RaVS₃ (space group P6₃/mmc) was studied in r²SCAN, where its calculated density equals 5.30 g/cm3, its decomposition energy (negative if stable) equals 28 meV/atom, its cohesive energy equals 4.61 eV atom⁻¹ and its DOS at the Fermi level equals 0.41 per eV per atom.